Calculated properties

r2SCAN gives CdSnGeO5 in C2/c, no. 15 an average net Bader charge per Cd atom of 1.39 e, an average net Bader charge per Sn atom of 2.63 e, an average net Bader charge per Ge atom of 2.46 e and an average net Bader charge per O atom of -1.30 e. r2SCAN predicts that HfZrCu3 in Cmcm, no. 63 has an average net Bader charge per Hf atom of 1.14 e, an average net Bader charge per Zr atom of 1.43 e and an average net Bader charge per Cu atom of -0.86 e. r²SCAN+rVV10 gives LaHBrCl in R3m, no. 160 an average net Bader charge per La atom of 1.97 e, an average net Bader charge per H atom of -0.60 e, an average net Bader charge per Br atom of -0.66 e and an average net Bader charge per Cl atom of -0.71 e. r2SCAN gives SrAuAl in P4/nmm, no. 129 an average net Bader charge per Sr atom of 1.32 e, an average net Bader charge per Au atom of -2.76 e and an average net Bader charge per Al atom of 1.44 e. r2SCAN gives HfTa2Co9 in R-3m, no. 166 an average net Bader charge per Hf atom of 1.68 e, an average net Bader charge per Ta atom of 0.97 e and an average net Bader charge per Co atom of -0.40 e. r²SCAN+rVV10 gives Cs3CeY2Te6 in C2/m, no. 12 an average net Bader charge per Cs atom of 0.76 e, an average net Bader charge per Ce atom of 1.72 e, an average net Bader charge per Y atom of 1.89 e and an average net Bader charge per Te atom of -1.29 e. r2SCAN predicts that NaBiP4O12 in P2_1/c, no. 14 has an average net Bader charge per Na atom of 0.91 e, an average net Bader charge per Bi atom of 2.26 e, an average net Bader charge per P atom of 3.88 e and an average net Bader charge per O atom of -1.56 e. r²SCAN+rVV10 predicts that rock-salt LuBi in Fm-3m has an average net Bader charge per Lu atom of 1.66 e and an average net Bader charge per Bi atom of -1.66 e. r2SCAN gives Li2CaPaF8 in I-4 an average net Bader charge per Li atom of 0.92 e, an average net Bader charge per Ca atom of 1.70 e, an average net Bader charge per Pa atom of 2.96 e and an average net Bader charge per F atom of -0.81 e. r2SCAN predicts that Ba2Ni9B6 in R-3c, no. 167 has an average net Bader charge per Ba atom of 1.23 e, an average net Bader charge per Ni atom of -0.04 e and an average net Bader charge per B atom of -0.35 e. r2SCAN predicts that La5Rh2Sb in I4/mcm, no. 140 has an average net Bader charge per La atom of 1.11 e, an average net Bader charge per Rh atom of -1.87 e and an average net Bader charge per Sb atom of -1.81 e. r²SCAN+U predicts that BiCuO(AsO4) in P-1, no. 2 has an average net Bader charge per Bi atom of 1.98 e, an average net Bader charge per Cu atom of 1.29 e, an average net Bader charge per As atom of 2.82 e and an average net Bader charge per O atom of -1.22 e. r2SCAN gives LaAuGa in Pnma, no. 62 an average net Bader charge per La atom of 1.56 e, an average net Bader charge per Au atom of -1.37 e and an average net Bader charge per Ga atom of -0.18 e. r2SCAN gives Co3Ni4Rh in C2/m, no. 12 an average net Bader charge per Co atom of 0.17 e, an average net Bader charge per Ni atom of -0.04 e and an average net Bader charge per Rh atom of -0.34 e. r2SCAN predicts that SrTe3O8 in P4_2/m, no. 84 has an average net Bader charge per Sr atom of 1.67 e, an average net Bader charge per Te atom of 2.79 e and an average net Bader charge per O atom of -1.26 e. r2SCAN gives Zr6Ni2N in C2/m, no. 12 an average net Bader charge per Zr atom of 0.99 e, an average net Bader charge per Ni atom of -1.99 e and an average net Bader charge per N atom of -1.96 e. r2SCAN predicts that CaLa8Ru4 in C2/m, no. 12 has an average net Bader charge per Ca atom of 0.25 e, an average net Bader charge per La atom of 0.87 e and an average net Bader charge per Ru atom of -1.80 e. r2SCAN predicts that La2Ga2Ge in C2/m, no. 12 has an average net Bader charge per La atom of 1.34 e, an average net Bader charge per Ga atom of -0.78 e and an average net Bader charge per Ge atom of -1.13 e. r2SCAN predicts that CsAu(SeO4)2 in C2/m, no. 12 has an average net Bader charge per Cs atom of 0.94 e, an average net Bader charge per Au atom of 1.34 e, an average net Bader charge per Se atom of 2.90 e and an average net Bader charge per O atom of -1.01 e. r2SCAN predicts that Ti5Pt4Ga in P4/mmm has an average net Bader charge per Ti atom of 1.34 e, an average net Bader charge per Pt atom of -1.42 e and an average net Bader charge per Ga atom of -1.02 e. r²SCAN+rVV10 predicts that SnN7H16Se3 in P-1, no. 2 has an average net Bader charge per Sn atom of 1.25 e, an average net Bader charge per N atom of -0.79 e, an average net Bader charge per H atom of 0.43 e and an average net Bader charge per Se atom of -0.88 e. r2SCAN gives Ti6Ir5Pt in C2/m, no. 12 an average net Bader charge per Ti atom of 1.50 e, an average net Bader charge per Ir atom of -1.51 e and an average net Bader charge per Pt atom of -1.46 e. r2SCAN gives Sr3Cu2Ga7 in R-3m, no. 166 an average net Bader charge per Sr atom of 1.27 e, an average net Bader charge per Cu atom of -0.36 e and an average net Bader charge per Ga atom of -0.44 e. r2SCAN gives Au3AlSn in C2/m, no. 12 an average net Bader charge per Au atom of -0.93 e, an average net Bader charge per Al atom of 1.99 e and an average net Bader charge per Sn atom of 0.79 e. r²SCAN+rVV10 gives Mg3CdSe4 in P-43m an average net Bader charge per Mg atom of 1.65 e, an average net Bader charge per Cd atom of 0.81 e and an average net Bader charge per Se atom of -1.44 e. r2SCAN gives Th3WN6 in Cmc21 an average net Bader charge per Th atom of 2.51 e, an average net Bader charge per W atom of 2.35 e and an average net Bader charge per N atom of -1.65 e. r²SCAN+rVV10 predicts that Pt2SbTe in R3m, no. 160 has an average net Bader charge per Pt atom of -0.52 e, an average net Bader charge per Sb atom of 0.69 e and an average net Bader charge per Te atom of 0.35 e. r²SCAN+U predicts that Na2CuPt2O6 in C2/m, no. 12 has an average net Bader charge per Na atom of 0.88 e, an average net Bader charge per Cu atom of 1.20 e, an average net Bader charge per Pt atom of 1.55 e and an average net Bader charge per O atom of -1.01 e. r2SCAN gives Ca2Hf3S8 in C2/m, no. 12 an average net Bader charge per Ca atom of 1.56 e, an average net Bader charge per Hf atom of 2.27 e and an average net Bader charge per S atom of -1.24 e. r²SCAN+rVV10 gives SrCaRu in C2/m an average net Bader charge per Sr atom of 1.11 e, an average net Bader charge per Ca atom of 0.57 e and an average net Bader charge per Ru atom of -1.69 e. r2SCAN predicts that Th2OsAg in P2_1/m, no. 11 has an average net Bader charge per Th atom of 1.50 e, an average net Bader charge per Os atom of -1.94 e and an average net Bader charge per Ag atom of -1.06 e. r2SCAN predicts that Sc12Fe6Sn in Im-3, no. 204 has an average net Bader charge per Sc atom of 1.20 e, an average net Bader charge per Fe atom of -1.92 e and an average net Bader charge per Sn atom of -2.54 e.